DFT results

When interstitial molybdenum in AlAs (aluminum arsenide) (in the growth that favours it most, with chemical potentials relative to the elements of -0.12 eV for Mo) is calculated with r2SCAN with HSE06 band edges (remark: a lower state may be missing; not checked against measurements), the defect formation energy at the valence band maximum (q = +2) is 1.59 eV, the defect formation energy at the valence band maximum (q = +1) is 2.08 eV, the defect formation energy at the valence band maximum (q = 0) is 3.11 eV and the defect formation energy at mid-gap is 3.11 eV. When a gallium substitutional on indium in InP (indium phosphide) (in the growth that favours it most, with chemical potentials relative to the elements of -0.32 eV for Ga and 0 eV for In) is calculated with r2SCAN+rVV10 with HSE06 band edges (remark: not checked against measurements), the defect formation energy at the valence band maximum (q = 0) is 0.17 eV and the defect formation energy at mid-gap is 0.17 eV. We ran HSE on interstitial W in GaAl7N8 in Cm (an ordered alloy, with the pure elements as reservoirs) (remark: a lower state may be missing; a hybrid suits this metal reservoir poorly; not checked against measurements) and found that its defect formation energy at the valence band maximum (q = 0) is 11.37 eV and its defect formation energy at the valence band maximum (q = -2) is 21.55 eV. When interstitial arsenic in zinc blende boron phosphide (in the growth that favours it most, with chemical potentials relative to the elements of 0 eV for As) is calculated with r2SCAN with HSE06 band edges (remark: a lower state may be missing; not converged with the cell's size; not checked against measurements), the defect formation energy at the valence band maximum (q = +1) is 8.77 eV, the defect formation energy at the valence band maximum (q = 0) is 9.41 eV, the defect formation energy at the valence band maximum (q = -1) is 10.69 eV and the defect formation energy at mid-gap is 9.41 eV. We ran r2SCAN+rVV10 with HSE06 band edges on a palladium substitutional on tungsten in 2H-tungsten diselenide in P63/mmc, #194 (in the growth that favours it most, with chemical potentials relative to the elements of -0.55 eV for Pd and -1.41 eV for W) (remark: the defect may not keep this charge in a larger cell; not checked against measurements) and found that its defect formation energy at the valence band maximum (q = -3) is 6.75 eV. We ran HSE on Ta on C's site in 4H-SiC in P63mc (on the 2a site with 4 Si neighbours at a mean 1.89 Å, with the pure elements as reservoirs) (remark: a hybrid suits this metal reservoir poorly; not checked against measurements) and found that its defect formation energy at the valence band maximum (q = -1) is 12.27 eV. When interstitial potassium in low quartz (silica) (in the growth that favours it most, with chemical potentials relative to the elements of -1.09 eV for K) is calculated with r2SCAN with HSE06 band edges (remark: a lower state may be missing; not checked against measurements), the defect formation energy at the valence band maximum (q = +1) is -2.88 eV and the defect formation energy at mid-gap is 1.02 eV. We ran r2SCAN with HSE06 band edges + a polaron self-interaction correction on interstitial hydrogen in fluorite cerium dioxide (in the growth that favours it most, with chemical potentials relative to the elements of -0.71 eV for H) (remark: not checked against measurements) and found that its defect formation energy at the valence band maximum (q = 0) is 1.86 eV. We ran r2SCAN+rVV10 with HSE06 band edges + a hydrogenic model with r2SCAN's band mass on a carbon substitutional on tellurium in rhombohedral antimony(III) telluride in R-3m, #166 (on the 6c site with 3 Sb neighbours at a mean 3.00 Å, in the growth that favours it most, with chemical potentials relative to the elements of 0 eV for C and -0.22 eV for Te) (remark: an unsure finite-size correction; not checked against measurements) and found that its defect formation energy at the valence band maximum (q = 0) is 3.85 eV and its defect formation energy at the valence band maximum (q = -1) is 3.85 eV. When a silicon substitutional on sulfur in tungstenite (tungsten disulfide) in P63/mmc, #194 (in the growth that favours it most, with chemical potentials relative to the elements of -0.5 eV for Si and -1.37 eV for S) is calculated with r2SCAN+rVV10 with HSE06 band edges (remark: not checked against measurements), the defect formation energy at the valence band maximum (q = -1) is 3.27 eV, the defect formation energy at the valence band maximum (q = -2) is 4.51 eV and the defect formation energy at mid-gap is 2.48 eV. When interstitial magnesium in cubic cadmium sulphide in F-43m, #216 (in the growth that favours it most, with chemical potentials relative to the elements of -1.74 eV for Mg) is calculated with r2SCAN with HSE06 band edges (remark: a lower state may be missing; not checked against measurements), the defect formation energy at the valence band maximum (q = +2) is -1.87 eV and the defect formation energy at mid-gap is 0.24 eV. When interstitial magnesium in anatase titanium dioxide in I41/amd, #141 (in the growth that favours it most, with chemical potentials relative to the elements of -2.3 eV for Mg) is calculated with r2SCAN with HSE06 band edges + a hydrogenic model with r2SCAN's band mass (remark: a lower state may be missing; not checked against measurements), the defect formation energy at the valence band maximum (q = +1) is -2.53 eV and the defect formation energy at the valence band maximum (q = 0) is 1.10 eV. When zirconium on a lattice site in Ge (germanium) (in the growth that favours it most, with chemical potentials relative to the elements of -1.89 eV for Zr and 0 eV for Ge) is calculated with r2SCAN with HSE06 band edges (remark: an unsure finite-size correction; not checked against measurements), the defect formation energy at the valence band maximum (q = 0) is 3.33 eV, the defect formation energy at the valence band maximum (q = -2) is 5.21 eV, the defect formation energy at the valence band maximum (q = -3) is 6.41 eV and the defect formation energy at mid-gap is 3.33 eV. We ran r2SCAN with HSE06 band edges on a phosphorus substitutional on arsenic in CuAu-ordered GaAlAs2 (an ordered alloy, in the growth that favours it most, with chemical potentials relative to the elements of -0.24 eV for P and 0 eV for As) (remark: not checked against measurements) and found that its defect formation energy at the valence band maximum (q = 0) is 0.10 eV and its defect formation energy at mid-gap is 0.10 eV. When a cobalt substitutional on boron in c-boron arsenide (in the growth that favours it most, with chemical potentials relative to the elements of -1.16 eV for Co and -0.24 eV for B) is calculated with r2SCAN with HSE06 band edges (remark: not checked against measurements), the defect formation energy at the valence band maximum (q = +1) is 2.62 eV, the defect formation energy at the valence band maximum (q = 0) is 2.91 eV, the defect formation energy at the valence band maximum (q = -1) is 3.75 eV, the defect formation energy at the valence band maximum (q = -2) is 5.91 eV and the defect formation energy at mid-gap is 2.84 eV. When interstitial Cu in In4AsP3 in P-43m (an ordered alloy, in the growth that favours it most, with chemical potentials relative to the elements of 0 eV for Cu) is calculated with r2SCAN+rVV10 with HSE06 band edges + a hydrogenic model with r2SCAN's band mass (remark: a lower state may be missing; not checked against measurements), the defect formation energy at the valence band maximum (q = 0) is 1.53 eV. We ran r2SCAN+rVV10 with HSE06 band edges on interstitial copper in AlSb (aluminum antimonide) (in the growth that favours it most, with chemical potentials relative to the elements of -0.11 eV for Cu) (remark: a lower state may be missing; not checked against measurements) and found that its defect formation energy at the valence band maximum (q = +1) is 0.64 eV. We ran r2SCAN with HSE06 band edges on interstitial sodium in FeSi-type ruthenium monosilicide (in the growth that favours it most, with chemical potentials relative to the elements of 0 eV for Na) (remark: an unsure finite-size correction; a lower state may be missing; not checked against measurements) and found that its defect formation energy at the valence band maximum (q = +1) is 6.50 eV. When interstitial magnesium in GaSb (gallium antimonide) (in the growth that favours it most, with chemical potentials relative to the elements of -0.54 eV for Mg) is calculated with r2SCAN+rVV10 with HSE06 band edges (remark: an unsure finite-size correction; a lower state may be missing; not checked against measurements), the defect formation energy at the valence band maximum (q = +2) is 0.76 eV and the defect formation energy at mid-gap is 1.64 eV. When interstitial aluminum in GaP (gallium phosphide) (in the growth that favours it most, with chemical potentials relative to the elements of -0.44 eV for Al) is calculated with r2SCAN with HSE06 band edges (remark: a lower state may be missing; the guest may have taken a host atom's site; not checked against measurements), the defect formation energy at the valence band maximum (q = +1) is 2.33 eV and the defect formation energy at mid-gap is 3.46 eV. We ran r2SCAN with HSE06 band edges + a polaron self-interaction correction on a hafnium substitutional on tantalum in ferroelectric lithium tantalate (in the growth that favours it most, with chemical potentials relative to the elements of -9.21 eV for Hf and -8.51 eV for Ta) (remark: not checked against measurements) and found that its defect formation energy at the valence band maximum (q = 0) is 1.98 eV. We ran r2SCAN with HSE06 band edges on a silicon substitutional on nitrogen in AlN (aluminum nitride) (in the growth that favours it most, with chemical potentials relative to the elements of 0 eV for Si and -3.26 eV for N) (remark: not checked against measurements) and found that its defect formation energy at the valence band maximum (q = +2) is 1.86 eV, its defect formation energy at the valence band maximum (q = +1) is 3.61 eV and its defect formation energy at the valence band maximum (q = -1) is 9.06 eV. When a rhodium substitutional on hafnium in monoclinic hafnia in P21/c, #14 (in the growth that favours it most, with chemical potentials relative to the elements of -0.32 eV for Rh and -8.85 eV for Hf) is calculated with r2SCAN with HSE06 band edges (remark: not checked against measurements), the defect formation energy at the valence band maximum (q = +2) is 0.07 eV, the defect formation energy at the valence band maximum (q = +1) is 0.59 eV, the defect formation energy at the valence band maximum (q = 0) is 1.76 eV, the defect formation energy at the valence band maximum (q = -1) is 3.71 eV, the defect formation energy at the valence band maximum (q = -2) is 7.84 eV and the defect formation energy at the valence band maximum (q = -3) is 11.93 eV. We ran r2SCAN with HSE06 band edges on gallium on a lattice site in Si (silicon) (in the growth that favours it most, with chemical potentials relative to the elements of 0 eV for Ga and 0 eV for Si) (remark: not checked against measurements) and found that its defect formation energy at the valence band maximum (q = 0) is 0.98 eV, its defect formation energy at the valence band maximum (q = -1) is 1.12 eV and its defect formation energy at mid-gap is 0.55 eV. We ran r2SCAN with HSE06 band edges on interstitial chromium in alpha-aluminum oxide (in the growth that favours it most, with chemical potentials relative to the elements of 0 eV for Cr) (remark: a lower state may be missing; the defect may not keep this charge in a larger cell; an unsure finite-size correction; not checked against measurements) and found that its defect formation energy at the valence band maximum (q = +5) is -7.38 eV. We ran r2SCAN with HSE06 band edges + a polaron self-interaction correction on interstitial hydrogen in B-niobium(V) oxide (in the growth that favours it most, with chemical potentials relative to the elements of -0.71 eV for H) (remark: a lower state may be missing; not checked against measurements) and found that its defect formation energy at the valence band maximum (q = 0) is 1.02 eV. We ran r2SCAN+rVV10 with HSE06 band edges on a phosphorus substitutional on oxygen in tetragonal tin monoxide (in the growth that favours it most, with chemical potentials relative to the elements of -1.46 eV for P and -2.93 eV for O) (remark: an unsure finite-size correction; not converged with the cell's size; not checked against measurements) and found that its defect formation energy at the valence band maximum (q = -1) is 3.69 eV and its defect formation energy at mid-gap is 3.55 eV. When a copper substitutional on aluminum in normal spinel magnesium aluminate (in the growth that favours it most, with chemical potentials relative to the elements of -0.47 eV for Cu and -6.77 eV for Al) is calculated with r2SCAN with HSE06 band edges (remark: not checked against measurements), the defect formation energy at the valence band maximum (q = +2) is -1.05 eV, the defect formation energy at the valence band maximum (q = +1) is -0.56 eV, the defect formation energy at the valence band maximum (q = 0) is 0.63 eV, the defect formation energy at the valence band maximum (q = -1) is 4.09 eV, the defect formation energy at the valence band maximum (q = -2) is 9.64 eV and the defect formation energy at mid-gap is 0.50 eV. When an yttrium substitutional on boron in zinc blende boron nitride (with chemical potentials relative to the elements of 0 eV for Y and 0 eV for B) is calculated with r2SCAN with HSE06 band edges (remark: not converged with the cell's size; not checked against measurements), the defect formation energy at the valence band maximum (q = +2) is 9.29 eV, the defect formation energy at the valence band maximum (q = 0) is 9.84 eV and the defect formation energy at mid-gap is 9.84 eV. We ran r2SCAN with HSE06 band edges on Fe on Ga's site in wurtzite GaN in P63mc (in the growth that favours it most, with chemical potentials relative to the elements of -0.09 eV for Fe and -0.27 eV for Ga) (remark: not checked against measurements) and found that its defect formation energy at the valence band maximum (q = +2) is 0.73 eV, its defect formation energy at the valence band maximum (q = +1) is 0.88 eV, its defect formation energy at the valence band maximum (q = 0) is 1.42 eV, its defect formation energy at the valence band maximum (q = -1) is 4.46 eV and its defect formation energy at mid-gap is 1.42 eV. When a boron substitutional on aluminum in alpha-aluminium fluoride (in the growth that favours it most, with chemical potentials relative to the elements of 0 eV for B and -3.5 eV for Al) is calculated with r2SCAN with HSE06 band edges (remark: not checked against measurements), the defect formation energy at the valence band maximum (q = 0) is 3.09 eV, the defect formation energy at the valence band maximum (q = -1) is 12.41 eV and the defect formation energy at mid-gap is 3.09 eV. When Au on Si's site in alpha-Si3N4 in P31c (on the 6c site with 4 N neighbours at a mean 1.74 Å, in the growth that favours it most, with chemical potentials relative to the elements of 0 eV for Au and -1.6 eV for Si) is calculated with r2SCAN with HSE06 band edges (remark: not checked against measurements), the defect formation energy at the valence band maximum (q = +2) is 7.50 eV, the defect formation energy at the valence band maximum (q = +1) is 7.70 eV, the defect formation energy at the valence band maximum (q = 0) is 8.64 eV, the defect formation energy at the valence band maximum (q = -1) is 10.66 eV, the defect formation energy at the valence band maximum (q = -2) is 13.53 eV and the defect formation energy at mid-gap is 7.39 eV.